Calculated properties

According to HSE06 on r2SCAN geometries, the recoil ejection of GeCl from the surface of bare p(2×2) buckled-dimer (100) surface of germanium modified by adding 3.1 HCl per square nanometer (surface-normal impulse toward the vacuum on all of GeCl, linked to the slab by 3 Ge–Ge bonds, its Ge located 2.03 Å below the uppermost atom, 1.28 nm² cell at 0 K) (remark: the same calculation in r2SCAN missed its lab check on differences between elements' cohesive energies) has a neutral GeCl removal energy at frozen geometry of 5.17 eV. According to r2SCAN, Cu replacing Ga neighboring Si replacing Ga (Cu_Ga–Si_Ga) in zinc blende GaAs (most stable configuration of each charge state) has a lowest eigenvalue of the elastic dipole tensor in charge state -1, with the Fermi level at the VBM (positive for lattice expansion) of -4.1 eV, a P2 (principal elastic dipole components ordered P1 ≤ P2 ≤ P3, positive = expansive), q = -1, EF = E_VBM of -3.8 eV and a largest elastic dipole eigenvalue at charge -1, Fermi energy at the valence-band maximum (positive if the lattice expands) of -3.8 eV. At the RPBE on rescaled r2SCAN geometries level, cleavage along the (01-12) plane of TiSi2 (space group P6222) (C40 type, interplanar gap 0.44 Å at the cut, outermost layers holding 1 and 2 Si atoms per cell on the two faces) (remark: not checked against measurements) shows a relaxed cleavage energy (sum over both faces, 1×1 cell) of 3.51 J/m², an ideal work of separation W_sep to create two unrelaxed surfaces of 4.04 J/m² and an ideal cleavage strength (rigid separation, estimated at the opening where the r2SCAN stress peaks) of 28.2 GPa. At the transition-state theory with Eckart tunneling on PW6B95-D3(BJ)//ωB97X-D3(BJ) level, the gas-phase ligand exchange GaH(C2H5)2 + SiH4 → GaH2(C2H5) + SiH3CH2CH3 (remark: not checked against measurements) shows a log10(k∞/cm³ molecule⁻¹ s⁻¹) at 100 °C of -29.0, a log10(k∞/cm³ molecule⁻¹ s⁻¹) at 200 °C of -25.9, a log10(k∞/cm³ molecule⁻¹ s⁻¹) at 300 °C of -23.8 and a log10(k∞/cm³ molecule⁻¹ s⁻¹) at 400 °C of -22.3. At the level of a mean-field microkinetic model on rev-vdW-DF2 (worse than guessing on published processes), thermal (non-plasma) ALD of Co onto Co(0001) with sequential Co(tmeda)Cl2 and H2O2 exposures, Co(tmeda)Cl2 first (doses: 10 Pa for 2 s then 100 Pa for 10 s, with 5 s purges, tmeda: tetramethylethylenediamine) (remark: this model missed its lab check; may miss an oxide, with no Hubbard U; the model has no sink for the precursor's carbon, so any that stays limits growth; no growth of Co, with solid Co3O4 favoured; that may be false, as this functional puts deposition too far uphill) shows a net growth per cycle (GPC) of Co at 100 °C of 0.00 atoms/nm², a net growth per cycle (GPC) of Co at 200 °C of 0.00 atoms/nm² and a net growth per cycle (GPC) of Co at 400 °C of 0.00 atoms/nm². According to PBEsol, polar orthorhombic (Pca21) HfO2 with Nd on 6.25% of the cation sites and compensating vacancies on 1.56% of the O sites ((001) film at -2% biaxial strain, one quasi-random Hf30Nd2O63 cell, lowest unconstrained path found for polarization reversal in 32 formula units) (remark: not checked against measurements) has a transition-state energy for polarization switching, relative to the initial polar state of 27.7 meV per formula unit. At the rev-vdW-DF2 level, the reaction Hf(CH3O)(MeCp)2N* + H* → Hf(MeCp)2N* + CH3OH* on Hf/N-terminated HfN(100) (remark: this method puts whole depositions too far uphill; an adsorbate's ring lies on the surface, and has nearly left its metal) shows an energy of reaction with all species adsorbed separately of 1.50 eV. According to rev-vdW-DF2//r2SCAN+rVV10, the reaction NH2(surface) + 1/2 Br2(g) → Br(surface) + 1/2 N2(g) + H2(g) on GaN(10-10) terminated by one NH2 per top Ga and one H per top N, after NH2→Br substitution of 2.0 per nm² (periodic surface cell, 0.99 nm² in area) (remark: not checked against measurements) has an average reaction energy from zero to this coverage of -0.73 eV. According to rev-vdW-DF2 on r2SCAN+rVV10 geometries, the reaction Si-O + HBr → Si-Br + H-O of one molecule with one Si-O bond in amorphous Si36F8O68 representing fluorosilicate glass (SiOF) with 7 at.% F (minimum over the sampled bonds of this type) (remark: the same calculation in r2SCAN+rVV10 missed its lab check on reaction energies; the glass is a bond-switching model) has a product-state energy with the free molecule plus empty glass as the zero of energy (negative = more stable) of -0.27 eV. At the optB88-vdW//rev-vdW-DF2 level, Ir(CH2CHCHCH2) adsorbed on Ir(100) (remark: the same calculation in rev-vdW-DF2 missed its lab check) shows a formation energy E_f with respect to solid iridium and gaseous CH4 and H2 of 2.57 eV. According to HSE06-D3(BJ)//r2SCAN+rVV10, the reaction Sn-O-H* + GaMe3 → Sn-O-GaMe2* + CH4 (next cycle's ligand exchange; following O-H* + SnCl4 → O-SnCl3* + HCl and then O-SnCl3* + H2O → O-SnCl2(OH)* + HCl and then O-SnCl2(OH)* + H2O → O-SnCl(OH)2* + HCl and then O-SnCl(OH)2* + H2O → O-Sn(OH)3* + HCl; the grafted Sn is bonded to one O and one OH of the surface) on α-cristobalite SiO2(101) at a hydroxyl coverage of 4.9 nm⁻² (one OH per silanol Si) (simulation box cross-sectional area: 1.63 nm2) (remark: r2SCAN+rVV10 missed its lab check on barriers; the starting surface has a lower form) has an activation energy from the adsorbed state of 0.82 eV, a saddle-point energy relative to the reactant asymptote of -0.11 eV, a reverse energy barrier from the product state before desorption of 1.65 eV and an overall energy barrier including desorption (largest rise from any state to a subsequent one) of 0.82 eV. At the HISS level, an O vacancy near the interface of amorphous SiO2 on β-Ga2O3(-201) (3.0 Å into the β-Ga2O3 from interface 2, at a site bonded to 4 Ga) (remark: one site in one model; a metastable level in HSE06; includes a wider rearrangement of the stack; not converged with the cell's size; the same calculation in HSE06 missed its lab check) shows an ε(+2/+1) − E_VBM(β-Ga2O3) of 4.63 eV. According to harmonic transition-state theory on optB88-vdW//rev-vdW-DF2, CHCO* dissociation into CH* and CO* on the Al/Ru-terminated RuAl(110) surface (remark: the same calculation in rev-vdW-DF2 missed its lab check on barriers) has a log10(kf/s⁻¹) at 200 °C of 9.5, a log10(kf/s⁻¹) at 300 °C of 10.3, a log10(kf/s⁻¹) at 400 °C of 10.8 and a common logarithm of the rate constant of the back reaction in s⁻¹ per site, at 300 °C and unit coverages of -2.2. At the ωB97M-V//ωB97X-D3(BJ) level, the gas-phase abstraction Si(CH3)3(N(CH3)2) + Br → Si(CH3)3(N(CH2)(CH3)) + HBr shows a ΔrH(298 K) of 19.0 kJ/mol, a free enthalpy of reaction ΔrG at 100 °C and 1 bar of 6.3 kJ/mol, a free enthalpy of reaction ΔrG at 200 °C and 1 bar of 2.5 kJ/mol, a free enthalpy of reaction ΔrG at 300 °C and 1 bar of -1.4 kJ/mol and a free enthalpy of reaction ΔrG at 400 °C and 1 bar of -5.4 kJ/mol. At the r2SCAN level, a Ga atom (with a share of the trapped electrons; neighbours O at 1.85, 1.85 and 2.00 Å; nearest metal Ga at 2.43 Å; 1.7 Å from the defect) at an O vacancy (charge 0; the missing O was bonded to 1 In and 2 Ga; nearest metals Ga at 1.1 Å, Ga at 1.7 Å, In at 2.6 Å, In at 3.0 Å and Zn at 3.3 Å) in a-InGaZnO (In:Ga:Zn = 2:1:1) (remark: such values missed their lab check; a learned potential made the glass) shows a gallium-71 quadrupolar coupling C_Q of 25.6 MHz and an electric field gradient asymmetry parameter of 0.26. According to ωB97X-D3(BJ), the transition state of the gas-phase ligand exchange Ni(dmap)2 + Si2H6 → NiH(dmap) + CH3N(CH3)CH2CH(CH3)OSiH2SiH3 (triplet path, step 2 of 2; dmap: 1-dimethylamino-2-propoxide) has an absolute frequency of the imaginary mode of 35 cm-1, an internuclear distance R(Ni–Si) of the additional bond between the two reactant fragments of 2.74 Å, a Mayer bond order of the additional Ni–Si bond between the two reactants of 0.23, a total Hirshfeld charge of the reactant 1 fragment of 0.25 e and an integrated spin density on the atoms of reactant 1 of 1.92.